Computed values

HCHO adsorbed on the Al-terminated Ni₂Al₃(101̄1) surface was studied in RPBE//rev-vdW-DF2 (remark: the same calculation in rev-vdW-DF2 missed its lab check), where its adsorption energy (negative values indicate binding) equals -2.02 eV and its E_form (ref. CH₄(g), H₂O(g), H₂(g)) equals 0.35 eV.
CH₃N(CH₃)CHCH₂ adsorbed on the Al-terminated NiAl(100) surface was studied in rev-vdW-DF2 (remark: this method missed its lab check), where its adsorption energy (negative values indicate binding) equals -2.42 eV and its E_form (ref. CH₄(g), NH₃(g), H₂(g)) equals 1.99 eV.
pyridine adsorbed on fluorinated rutile GeO2(110), with 5.6 terminal F and 5.6 bridging F per nm² (molecularly adsorbed at 0.93 per nm²) was studied in RPBE-D3//r2SCAN+rVV10 (remark: not checked against measurements; the gap nearly closes, so it's sensitive to the cell and method; depends on the slab's thickness), where its E_ads (negative for stable adsorption) equals -0.52 eV.
RuO₄ adsorbate on a clean MgO(100) substrate (molecularly adsorbed at 0.71 per nm²) was studied in HSE06-D3//r2SCAN+rVV10 (remark: not checked against measurements; the gap nearly closes, so it's sensitive to the cell and method), where its E_ads (negative for stable adsorption) equals -0.82 eV.
EtOH adsorbed on AlN(0001), with three F for every four top Al atoms (molecularly adsorbed at 1.00 per nm²) was studied in HSE06-D3//r2SCAN+rVV10 (remark: not checked against measurements; the slab has an unscreened polarization field; a bond of the surface opens), where its E_ads (negative for stable adsorption) equals -2.59 eV.
Within ωB97M-V//r2SCAN+rVV10, B2H6 adsorbed on fluorinated rutile SnO2(110), with 4.7 terminal F and 4.7 bridging F per nm² (coverage 0.78 per nm², intact) (remark: not checked against measurements; depends on the slab's thickness; at best metastable, as a reacted form is lower in r2SCAN+rVV10) is found to have an E_ads (negative for stable adsorption) of -0.30 eV.
Within optB88-vdW//rev-vdW-DF2, the AlCl₃/CoAl(110) adsorption system (Al/Co-terminated, 14.3 Al/nm² preadsorbed) (0.91 nm² surface supercell) (remark: the same calculation in rev-vdW-DF2 missed its lab check on clean surfaces) is found to have an adsorption energy (negative values indicate binding) of -2.36 eV.
Within r2SCAN+rVV10//rev-vdW-DF2, atomic I adsorbed on Ru/Si-terminated CsCl-type RuSi(110) precovered with 14.4 Si per nm² (0.97 nm² surface supercell) (remark: the same calculation in rev-vdW-DF2 missed its lab check on clean surfaces; the surface itself rearranges) is found to have an adsorption energy (negative values indicate binding) of -2.38 eV and a shift in adsorption energy vs. the clean surface (positive if weaker) of 0.40 eV.
Within optB88-vdW//rev-vdW-DF2, Al(C₂H₅)₃ adsorbed on the Al-terminated Al₃Ta(110) surface pre-covered by 5.0 I nm⁻² (1.4 nm² surface supercell) (remark: the same calculation in rev-vdW-DF2 missed its lab check on clean surfaces; an adsorbed state may be short-lived) is found to have an adsorption energy (negative values indicate binding) of -0.83 eV.
Within rev-vdW-DF2, SiH₃CH₃ adsorbed on the CH₂CHCH₂-precovered Si-terminated CoSi₂(111) surface (6.3 CH₂CHCH₂/nm²) (1.12 nm² surface supercell) (remark: this method missed its lab check on clean surfaces; the surface itself rearranges; the search may have missed a lower arrangement of the layer) is found to have an adsorption energy (negative values indicate binding) of -0.34 eV and a shift in adsorption energy vs. the clean surface (positive if weaker) of -0.06 eV.
CH3 adsorbed on Si-terminated NbSi2(10-12) precovered with 9.8 Si per nm² (1.53 nm² cell) was studied in r2SCAN+rVV10//rev-vdW-DF2 (remark: the same calculation in rev-vdW-DF2 missed its lab check on clean surfaces), where its adsorption energy (negative values indicate binding) equals -2.81 eV and its shift in adsorption energy vs. the clean surface (positive if weaker) equals -0.29 eV.
pyridine adsorbed on β-Si3N4(0001) with 6.0 Cl and 6.0 NH per nm² (molecularly adsorbed at 0.67 per nm²) was studied in HSE06-D3//r2SCAN+rVV10 (remark: not checked against measurements), where its E_ads (negative for stable adsorption) equals -0.38 eV.
Within rev-vdW-DF2, O₂ adsorbed on Rh(111) precovered with 2.5 Me-amd per nm² (1.57 nm² cell, Me-amd: N,N'-dimethylacetamidinate) (remark: this method missed its lab check on clean surfaces) is found to have an adsorption energy (negative values indicate binding) of -2.00 eV.
Within ωB97M-V//r2SCAN+rVV10, SiMe3Cl adsorbed on bare Ge(111), with adatoms and rest atoms (2×2) (molecularly adsorbed at 0.60 per nm²) (remark: the same calculation in r2SCAN+rVV10 missed its lab check) is found to have an E_ads (negative for stable adsorption) of -0.55 eV.
PF3 adsorbed on Si-terminated PtSi(011) (axes b < a < c) precovered with 10.1 Si per nm² (1.58 nm² cell) was studied in rev-vdW-DF2 (remark: this method missed its lab check on clean surfaces), where its adsorption energy (negative values indicate binding) equals -0.30 eV.
GeH₄ on 1 ML Cl-capped Si(111) (one Cl atop each top Si) (molecularly adsorbed at 0.87 per nm²) was studied in rev-vdW-DF2//r2SCAN+rVV10 (remark: not checked against measurements), where its E_ads (negative for stable adsorption) equals -0.14 eV.